crystal & space group & case & theory & remark & result \\
\hline
gallium zinc oxide (amorphous, 1 Ga per 2 Zn) & - & O atom (bonded to 2 Ga and 1 Zn; 3.57 Å from the defect) at interstitial H (charge -1; as H on metal; nearest metals Zn at 1.6 Å, Ga at 2.9 Å, Zn at 3.0 Å, Zn at 3.2 Å and Ga at 3.4 Å) & r²SCAN & not checked against measurements; a learned potential made the glass; usually not the lowest form at this charge; without the cell's charged background, about 0.2 eV higher per unit of positive charge; with the core hole its sign may differ & initial-state O 1s core-level shift (CLS) from the mean O binding energy in the defect-free film 0.70 eV; ΔEB(O 1s, initial state) with respect to the same site in the defect-free cell -0.02 eV \\
O diffusion along the coincidence interface of Ir(111) with N-terminated wurtzite AlN(000-1) & - & matched at 4:3 surface cells, rotated by 30°, AlN strained by 1% and 1% & r²SCAN & this method missed its lab check; an idealized interface; metastable, as the host can rebuild around the defect & ΔE(O_i) relative to the most stable O state there 0.00 eV \\
Mo2C & Pbcn, no. 60 & vacancy-mediated Y diffusion, substituting for Mo, with an Mo vacancy partner, cell setting a < c < b & RPBE on r2SCAN geometries & the same calculation in r2SCAN missed its lab check & activation energy of diffusion at a fixed vacancy concentration 2.37 eV \\
Ni2Al3 & P-3m1, no. 164 & Al-site Mn, lowest-energy inequivalent site, rich limits bounded by the elemental phases or spontaneous vacancy formation, competing compounds not considered & optB86b-vdW on r2SCAN geometries & not checked against measurements & heat of solution of bulk manganese at the Ni-rich limit 0.48 eV; heat of solution of bulk manganese at the Al-rich limit 1.51 eV \\
C-doped GaSb (F-43m, 6.25% of Sb sites substituted, 1.1×10²¹ cm⁻³) & - & ordered neutral dopants, r2SCAN+rVV10 lattice parameters of the pristine host, spin-orbit coupling neglected & HSE06 on r2SCAN geometries & not checked against measurements & shift of the valence band maximum on doping, referenced to the host atomic cores 0.044 eV; valence-band-edge spectral weight after doping 91 %; projection of the VBM state onto C 2.1 %; change in CBM energy due to doping, with the host atom cores as reference -0.445 eV; CBM spectral weight 81 %; proportion of the CBM wavefunction residing on C 5.0 % \\
lone strontium adatom on suspended monolayer 1H-MoTe2 with a molybdenum monovacancy & - & - & rev-vdW-DF2 on r2SCAN+rVV10 geometries & not checked against measurements; leaving the opening costs more & Eb for penetration through the sheet, from the most stable site 2.28 eV \\
indium zinc oxide (amorphous, 5 In per 1 Zn) & - & In atom (bonded to 6 O; 3.24 Å from the defect) at an O vacancy holding one H (charge +1; as H on metal; the missing O was bonded to 1 In and 2 Zn; nearest metals Zn at 1.8 Å, Zn at 1.9 Å, In at 2.0 Å, In at 3.2 Å and In at 3.7 Å) & r²SCAN & such values missed their lab check, which had only other elements; a learned potential made the glass & indium-115 quadrupolar coupling C_Q -217 MHz; EFG asymmetry parameter η 0.74 \\
crystalline CuCl & F-43m & etch reaction CuCl(s) + SMe2(g) → CuCl(SMe2)(g) & RPBE//r2SCAN+rVV10 & only r2SCAN+rVV10 has a lab check's verdict & overall reaction energy, normalised to the number of atoms removed -0.30 eV \\
MgZn3Se4 & P-43m, no. 215 & Mg-site Ag, alloy with ordered site occupancies & DD-RSH-CAM & this method missed its lab check & max. stable charge state q 1 e; lowest stable defect charge state -1 e \\
reaction IrF6* → IrF5* + F* on Si-terminated IrSi(011) (axes b < a < c) precovered with 3.8 N(CH3)2 per nm² & - & A = 1.57 nm² & RPBE//rev-vdW-DF2 & the layer rearranges into a higher form than its reference, and a lower one may exist; any barrier to entering the layer is left out & transition-state energy referenced to the vapor-phase reactant -2.40 eV \\
α-cristobalite SiO2(101) at a hydroxyl coverage of 4.9 nm⁻² (one OH per silanol Si) & - & reaction Zn-O-H* + Zr(NMe2)4 → Zn-O-Zr(NMe2)3* + HNMe2 (next cycle's ligand exchange; following O-H* + ZnMe2 → O-ZnMe* + CH4 and then O-ZnMe* + H2O → O-Zn(OH)* + CH4; the grafted Zn is bonded to one O and one OH of the surface), simulation cell of area 1.63 nm² & RPBE//r2SCAN+rVV10 & not checked against measurements & E(pre-reaction complex) − E(surface) − E(gas-phase reactant) 0.00 eV; net energy change from isolated reactants to isolated products -0.97 eV; reaction energy from isolated reactants to adsorbed products (before desorption) -1.23 eV; ΔE_des (gaseous product) 0.26 eV \\
Pd/Re(0001) (single adatom) & - & - & RPBE & the same calculation in r2SCAN+rVV10 missed its lab check on metal adatoms & adsorption energy relative to the free atom (negative = bound) -3.354 eV \\
am-Ga2O3 & - & Ga atom (neighbours O at 1.83, 1.84 and 1.92 Å; H at 1.60 Å; nearest metal Ga at 3.06 Å; 1.6 Å from the defect) at an O vacancy holding two H (charge +2; as one H on metal and a hydroxyl; the missing O was bonded to 3 Ga; nearest metals Ga at 1.9 Å, Ga at 2.3 Å, Ga at 2.5 Å, Ga at 2.7 Å and Ga at 2.9 Å) & r²SCAN & not checked against measurements; a learned potential made the glass; without the cell's charged background, about 0.2 eV higher per unit of positive charge; with the core hole its sign may differ & initial-state Ga 1s core-level shift (CLS) from the mean Ga binding energy in the defect-free film -0.15 eV; ΔEB(Ga 1s, initial state) with respect to the same site in the defect-free cell -0.21 eV \\
PtSSe (S-Pt-Se from the bottom) on PtSe2 bilayer as its top layer slides from the AbC AbC into the AbC BcA stacking & - & anion positions in capital letters, lowest plane first, strained to remove the lattice mismatch & optB86b-vdW & not checked against measurements & lattice parameter 3.666 Å; Δ(V_vac,top − V_vac,bottom) 99.5 mV; switchable 2D polarisation (half the magnitude of the change in vertical dipole per unit area) 0.440 pC/m \\
reaction SiH3Cl* → SiH3* + Cl* on Co/Si-terminated CoSi(100) precovered with 8.5 Cl per nm² & - & A = 1.17 nm² & harmonic transition-state theory on optB88-vdW//rev-vdW-DF2 & the same calculation in rev-vdW-DF2 missed its lab check on clean surfaces' barriers; the surface itself rearranges; the layer rearranges into a higher form than its reference, and a lower one may exist; the saddle has no imaginary mode on a rigid slab & log10 of the site-normalized backward rate constant in s⁻¹ at unit coverages, 300 °C -5.1 \\
single Co adatom on the Ru(0001) surface alloy with 25 at.% Cu in the outermost layer & - & - & PBEsol & the same calculation in r2SCAN+rVV10 missed its lab check on metal adatoms; the added element's arrangement is assumed & adsorption energy relative to the free atom (negative = bound) -4.918 eV \\
gallium zinc oxide (amorphous, 1 Ga per 5 Zn) & - & 12 Ga atoms, quenched, defect-free, sample ID 7 & r²SCAN & not checked against measurements; a learned potential made the glass & initial-state ΔBE(Ga 1s), avg. of the 11 atoms bonded to 4 O vs. avg. of all Ga -0.02 eV \\
the reaction SiCl3N(CH3)2* → SiCl2N(CH3)2* + Cl* on Si/Ti-terminated Ti5Si3(0001) & - & - & harmonic transition-state theory on r2SCAN+rVV10//rev-vdW-DF2 & the same calculation in rev-vdW-DF2 missed its lab check on barriers; run without spin, with rev-vdW-DF2's change with spin added; the program warned about an electronic state; the saddle is mainly another motion than the bond's breaking & log10 kf(200 °C) in s⁻¹ 13.0; log10 kf(300 °C) in s⁻¹ 13.1; log10 kf(400 °C) in s⁻¹ 13.1; log10 of the site-normalized backward rate constant in s⁻¹ at unit coverages, 300 °C -22.5; reactive sticking coefficient at 300 °C (log10) 0.0 \\
intermediate (IM) formed from HfF4 and SiHCl en route to the insertion product Hf(SiHClF)F3 in the gas phase & - & singlet spin state, old bonds retained alongside the new & ωB97X-D3(BJ) & - & entropy change from the isolated reactants at 298 K and 1 bar -156.7 J/(mol K); r(Hf–H) for the extra bond linking the two reactants 2.17 Å; Mayer bond order of the additional Hf–H bond between the two reactants 0.23; r(Hf–Cl) for the extra bond linking the two reactants 2.62 Å; Mayer bond order of the additional Hf–Cl bond between the two reactants 0.44; Hirshfeld group charge Q of the atoms originating from the first reactant -0.12 e \\
hydroxylated (0001) surface of α-Al2O3 with a bridging OH density of 15.3 nm⁻² & - & reaction O-H* + Cu(hfac)2 → O-Cu(hfac)* + Hhfac (first ligand exchange), surface supercell of 1.37 nm² & RPBE//r2SCAN+rVV10 & r2SCAN+rVV10 missed its lab check on barriers; crowded by its periodic images & energy barrier measured from the adsorbed state 1.25 eV; ΔETS with reactants at infinite separation as reference 1.94 eV; reverse activation energy from the adsorbed products 0.25 eV \\
Cu(acac)2 adsorbed on Al-terminated θ-CuAl2(001) precovered with 2.7 C2H5 per nm² & - & 1.83 nm² cell, acac: acetylacetonate & rev-vdW-DF2 & the surface itself rearranges; it may split as it lands & longest intra-adsorbate Cu-O bond length 2.23 Å \\
aqueous cleavage of the Ge-O bond of GeH2(GeH3)-OH (a cluster model of germanium) by OH⁻ & - & plus 3 explicit H2O, etchant conc. 1 M, proceeding associatively & ωB97M-V/C-PCM//B3LYP-D4 & this method missed its lab check & activation free energy at 25 °C (largest rise from the reactants or any earlier minimum) 35.6 kJ mol⁻¹; decadic logarithm of the Eyring–Polanyi rate per bond in s⁻¹ at 25 °C with etchant at 1 mol dm⁻³ 6.6 \\
(110)Si/SiO2 structure & - & O atom (bonded to 2 Si at 1.62 to 1.66 Å with an angle of 136°; 5.9 Å from the defect's centre; 0.2 Å into the amorphous SiO2 from the interface) at interstitial H (charge -1; 0.3 Å into the Si from the interface) in a stack & r2SCAN ΔSCF on HSE06 geometries & atoms' shifts narrowly missed their lab check; one small model of the interface & O 1s CLS vs. mean BE inside defect-free a-SiO2 -1.31 eV \\
the aqueous cleavage of the W-O bond of WO2(OH)-OWO2OH (a cluster model of WO3) by H3PO4 & - & 3 further explicit waters, etchant at 1 mol/L, a path on which the metal first binds the new group & LC-ωPBE-D3(BJ)/SMD//B3LYP-D4 & this method missed its lab check; the change with temperature is unreliable; the metal has fewer neighbors than in many solids, so may react far more easily than its film; the metal may hold too few waters; ωB97M-V's barriers on metals are below measured ones; forms with a further bridge, which can be much lower, were left out & decadic logarithm of the Eyring–Polanyi rate per bond in s⁻¹ at 80 °C with etchant at 1 mol dm⁻³ 5.2; decadic logarithm of the Eyring–Polanyi rate per bond in s⁻¹ at 160 °C with etchant at 1 mol dm⁻³ 6.4 \\
amorphous InGaZnO_x (In/Ga/Zn molar ratio 3/1/1) & - & 98 O atoms, quenched, defect-free, sample ID 7 & r²SCAN & not checked against measurements; a learned potential made the glass & initial-state σ(ΔEB) of O 1s across atoms 0.34 eV; most negative deviation of the initial-state oxygen 1s binding energy from its mean -0.92 eV; maximum initial-state O 1s binding-energy shift relative to the mean over these atoms 0.70 eV \\
cubic Y2O3 & Ia-3 & Si on Y's site, charge 0, spin 1/2, on the Y site with 6 O at a mean 2.28 Å, about C1 symmetry, nucleus: O with 1 Si at 1.66 Å and 3 Y at 2.52 to 2.75 Å, 2.65 Å from the atom with the most spin & DD-PBE0 on HSE06 geometries & this charge is never the stable one & ¹⁷O A_iso -36.9 MHz; electron–nuclear dipolar coupling constant T for ¹⁷O (A∥ = A_iso + 2T) -1.88 MHz; ¹⁷O quadrupole coupling constant -4.14 MHz; Voronoi spin population of the atom 0.053 electrons \\
outward diffusion of O at the Ni/Si-terminated NiSi(010) surface & - & axes b < a < c, the most weakly bound atom of an adsorbed layer of 10.4 O atoms/nm² (6 per cell), with the others left on the surface, from its most stable site up to 2.15 Å deep to that on the surface & RPBE on rescaled rev-vdW-DF2 geometries & not checked against measurements; a whole plane shifted sideways, so it may depend on the slab's size; metastable, as a structure with another adatom moved lies lower & overall energy barrier without zero-point correction 1.01 eV \\
an O vacancy holding one H in amorphous In-Sn-Zn oxide (In:Sn:Zn = 4:1:1) & - & charge +1, with H bonded to In at 1.79 Å, In at 1.92 Å, and 2.61 Å from the nearest O & r²SCAN & a learned potential made the glass; this method's wavenumbers just missed their lab check & harmonic ν_max of H 1734 cm⁻¹; Bader charge of the hydrogen atom -0.42 e \\
oxygen vacancy near the HfSiO4/Si(001) interface & - & site bound to 2 Si in amorphous HfSiO4, 0.8 Å from interface 1, where HfSiO4 meets the upper (001) face of silicon & HSE06 & one site in one model & M_tot (spin) for charge state +2 0.00 μB; minimum silicon–silicon separation across the vacancy in the +2 charge state 4.71 Å \\
amorphous InGaZnO_x (In/Ga/Zn molar ratio 5/1/6) & - & O atom (bonded to 3 In and 1 Zn; 3.97 Å from the defect) at interstitial H (charge -1; as H on metal; nearest metals Zn at 1.6 Å, Zn at 1.7 Å, In at 3.1 Å, In at 3.4 Å and Zn at 3.4 Å) & LAK on r2SCAN geometries & such values missed their lab check; a learned potential made the glass; usually not the lowest form at this charge; includes a lasting rearrangement of the glass & C_Q(¹⁷O) 3.52 MHz \\
hafnon (HfSiO4) & - & complex formed by Hf-site Y and Si-site Al, charge -1, spin 1/2, about Cs symmetry, nucleus: Hf with 8 O at 2.09 to 2.26 Å, 2.26 Å from the atom with the most spin & PBEsol on HSE06 geometries & - & Voronoi spin population of the atom -0.009 electrons \\
gallium zinc oxide (amorphous, 5 Ga per 1 Zn) & - & Ga atom (bonded to 5 O at 1.87 to 2.04 Å), quenched, defect-free, sample ID 3 & LAK on r2SCAN geometries & such values missed their lab check; a learned potential made the glass & gallium-71 quadrupolar coupling C_Q 6.2 MHz \\